Computed values

Crystal, Symmetry, Case, Functional, Result
HfSi3O8, "R3m, no. 160", constrained to the GeSi3O8 lattice, optB86b-vdW, calculated band gap 4.36 eV
InAlP2, P3m1, -1% biaxial strain in the (11-20) plane, DFT (PBEsol), lattice constant a 3.977 Å; lattice constant c 6.520 Å; density 3.755 g/cm³; mean distance to the nearest neighbour 2.399 Å; shortest distance from Al to its first shell of neighbours 2.352 Å; longest distance from Al to its first shell of neighbours 2.414 Å